Simulation summary

Compound, Space group, Method, Remark, ⟨d⟩ from the Rh site to its 6 NNs [angstrom]
Ba3RhO6, C2/m, r2SCAN, not the ground state, 1.933